| formula | case | method | remark | C_Q(⁶⁷Zn) [MHz] |
|---|---|---|---|---|
| non-crystalline InGaZnO4 | Zn atom (bonded to 4 O; to 5 O without the defect; 2.34 Å from the defect) at interstitial H (charge +1; as a hydroxyl; nearest metals Zn at 2.3 Å, Zn at 2.3 Å, Zn at 2.6 Å, Zn at 2.6 Å and In at 2.8 Å) | HSE06 on r2SCAN geometries | such values missed their lab check; a learned potential made the glass | 19.7 |
| non-crystalline In–Ga–Zn oxide with [In]:[Ga]:[Zn] = 1:1:4 | Zn atom (bonded to 4 O and 1 H; to 4 O without the defect; 2.17 Å from the defect) at interstitial H (charge -1; as H on metal; nearest metals Zn at 1.7 Å, Zn at 1.8 Å, Zn at 2.2 Å, Zn at 2.7 Å and Zn at 2.9 Å) | LAK on r2SCAN geometries | such values missed their lab check; a learned potential made the glass; usually not the lowest form at this charge | 16.9 |